First-principles data

crystal, space group, method, remark, electron effective mass [electron masses]
GaKGe, No. 194, EV93, -, 0.36
Sn2Hf3S5Se5, No. 156, r2SCAN+D3(BJ), -, 0.44
Sn2GeSiO8, No. 65, DFT-PBEsol, -, 0.23
In3Sc5N8, No. 47, DFT-r2SCAN, -, 0.37
NbAlSn2O6, No. 25, SCAN+rVV10, doubtful, 0.96
SrTlSCl, No. 160, DFT-HSE06, doubtful, 0.34
KZnSO4F, C2/c, PBEsol+D3, -, 0.52
YNbO4, P21/c, AM05, doubtful, 0.66
LiMgSeI, R3m, DFT-PBEsol, -, 0.23
InLaSe3, No. 62, DFT-r2SCAN, -, 0.52
Ca2MgS3, P-3m1, HLE17, -, 0.58
MgCd4Te3S2, Cm, DFT-PBEsol, -, 0.10